{"compound": "HfAgSiAs", "space_group": "P4/nmm, no. 129", "method": "SOGGA", "ΔH_f [eV atom⁻¹]": -0.53}
{"compound": "C2H4N2NiO4", "space_group": "P2_1/c, no. 14", "method": "HSE06", "remark": "not the ground state; doubtful: it includes the strain energy of another functional's geometry", "ΔH_f [eV atom⁻¹]": -0.87}
{"compound": "CdGeBr4", "space_group": "C2/m", "method": "rev-vdW-DF2", "ΔH_f [eV atom⁻¹]": -0.95}
{"compound": "CuBC4N4", "space_group": "P-43m", "system": "-2% biaxial strain in the (110) plane", "method": "TM", "mean atomic volume [A^3/atom]": 15.6}
{"compound": "AgMnInTe3", "space_group": "Cm", "system": "spins parallel", "method": "PBEsol+U", "largest atomic spin magnetic moment [μB]": 4.497}
{"compound": "AlB4N5", "space_group": "I-4, no. 82", "system": "+3% [001] uniaxial strain, lateral dimensions fixed", "method": "r²SCAN", "m_e* [m_0]": 0.41}
{"compound": "RbFeF6", "space_group": "R-3, no. 148", "system": "with the lattice vectors of KFeF6", "method": "PET-OMat-S (machine-learned potential)", "elastic stiffness constant C44 [GPa]": 5.35, "Poisson's ratio (Hill)": 0.325, "polycrystalline P-wave velocity [km/s]": 3.307, "polycrystalline transverse sound velocity [km/s]": 1.685, "Debye temperature from elastic constants [K]": 226.8}
{"compound": "Ag2CdBr2I2", "space_group": "P1, no. 1", "method": "PBEsol", "polycrystalline transverse sound velocity [km/s]": 0.996, "Debye temperature from elastic constants [K]": 103.5}